MS1 gives the (001) surface of AsLa2Se [I4_1/amd, tetragonal] (9.1 Å film) (remark: doubtful: it includes the strain energy of another functional's geometry) a surface energy σ of 0.55 J/m².
SOGGA predicts that a neutral Co-on-La antisite in La2Co3PtAs4 [P-4m2] (30-atom cell, from the pure elements) (remark: doubtful: it includes the strain energy of another functional's geometry) has a defect formation energy of 5.86 eV.
DFT-LDA gives the point defect Co_{Pt} (site 4 of 4) in Fe2Pt9Sc [P4/mmm, tetragonal] (11.1% Co) (remark: not the ground state) a D(E) averaged from about 0.4 eV below to about 0.4 eV above EF of 0.915 states/eV per atom, a spin polarization P close to the Fermi level of -25.14 %, a total spin magnetic moment of the cell of 9.312 μ_B and a maximum spin magnetic moment on a single atom of 3.018 μ_B.
r2SCAN meta-GGA predicts that the (100) surface of SrAgTeF [P4/nmm] (6.4 Å film) has an electron affinity (EA) of 2.42 eV.